In4Ga3P2As5 in R3m, rhombohedral / DFT (r2SCAN) / cell length a 4.140 Å / cell length c 71.48 Å
MgZr3Ni8 in Cm, monoclinic / DFT (r2SCAN) / cell length a 8.394 Å / unit cell dimension b 4.846 Å / cell length c 8.420 Å